Calculated properties

Cu3Se2TaTe2 (space group Cmm2); AMSET without the carriers' screening of phonons (r2SCAN's bands fitted to HSE06's, with spin-orbit coupling); relative contribution of polar optical phonons to hole scattering in the pure crystal at 600 K 92 %; p-type power factor anisotropy at 600 K (AMSET, best-axis peak over worst-axis value at the same doping) 1.5; maximum p-type power factor along the best axis at 600 K from AMSET 26.6 μW/(cm K²); AMSET-predicted p-type electrical conductivity at a carrier density of 10¹⁹ cm⁻³ and T = 600 K 189 S/cm; hole mobility at p = 10¹⁹ cm⁻³ and 600 K (AMSET) 118 cm²/(V s)
AsIn2P (space group I-42d); AMSET without the carriers' screening of phonons (r2SCAN's bands fitted to HSE06's, with spin-orbit coupling); relative contribution of polar optical phonons to hole scattering in the pure crystal at 600 K 89 %; p-type power factor anisotropy at 600 K (AMSET, best-axis peak over worst-axis value at the same doping) 1.1; maximum p-type power factor along the best axis at 600 K from AMSET 37.2 μW/(cm K²); AMSET-predicted p-type electrical conductivity at a carrier density of 10¹⁹ cm⁻³ and T = 600 K 79 S/cm; hole mobility at p = 10¹⁹ cm⁻³ and 600 K (AMSET) 49 cm²/(V s)
Ca2Ni3O8 (space group C2/m); AMSET without the carriers' screening of phonons (r2SCAN's bands fitted to HSE06's, with spin-orbit coupling); relative contribution of polar optical phonons to hole scattering in the pure crystal at 600 K 97 %; p-type power factor anisotropy at 600 K (AMSET, best-axis peak over worst-axis value at the same doping) 4.5; maximum p-type power factor along the best axis at 600 K from AMSET 5.0 μW/(cm K²); AMSET-predicted p-type electrical conductivity at a carrier density of 10¹⁹ cm⁻³ and T = 600 K 2 S/cm; hole mobility at p = 10¹⁹ cm⁻³ and 600 K (AMSET) 1 cm²/(V s)
Ge8SSe7 (space group P-1); AMSET without the carriers' screening of phonons (r2SCAN's bands fitted to HSE06's, with spin-orbit coupling); relative contribution of polar optical phonons to hole scattering in the pure crystal at 600 K 89 %; p-type power factor anisotropy at 600 K (AMSET, best-axis peak over worst-axis value at the same doping) 2.0; maximum p-type power factor along the best axis at 600 K from AMSET 20.2 μW/(cm K²); AMSET-predicted p-type electrical conductivity at a carrier density of 10¹⁹ cm⁻³ and T = 600 K 22 S/cm; hole mobility at p = 10¹⁹ cm⁻³ and 600 K (AMSET) 14 cm²/(V s)